Simulation summary

GaAl2BAs4 in P3m1, no. 156, on the lattice of GaAl2BP4 | PET-OMAD-S (machine-learned potential) (remark: without LO-TO splitting) | highest-frequency Γ mode without LO–TO splitting: 671 cm-1
Y4GaN5 in Immm, no. 71 | HSE06 | calculated electronic band gap: 1.63 eV
ordered AlP0.5Sb0.5 in Pmc21, no. 26, +1.2% uniaxial strain along [001] | r²SCAN | cell volume per atom: 24.8 Å3/atom
antiperovskite Ca3AuN, +2.4% uniaxial strain along [001] | r²SCAN | lowest q = 0 optical phonon frequency ν_opt (minus sign if imaginary): 64.51 cm-1